formula & symmetry & case & method & substitutional energy [eV] \\
\hline
Sc$_3$CoAl$_5$ & Amm2 & substitutional Ni on the Co site (NiCo), substitution level 1/4 & DFT-PBEsol & -0.35 \\